Computed values

[r2SCAN on r2SCAN+rVV10 geometries] α-cristobalite SiO2(101) with 4.9 single silanols per nm², C atom (in C7H5O2Ru; bonded to O and Ru; one of 2 alike) of the adsorbed product of the step O-H* + RuCpEt(CO)2 → O-Ru(C5H5)(CO)2* + C2H6, coverage 0.61 per nm² (remark: the product may have lower forms): Bader charge of C (ground state) = 1.00 e, Bader charge of C (with the core hole, counting its charge) = 0.43 e, adsorbate's gain of Bader electrons with the core hole (which overstates the charge transfer) = 0.16, range of the initial-state C 1s shifts over the like atoms (highest less lowest) = 0.20 eV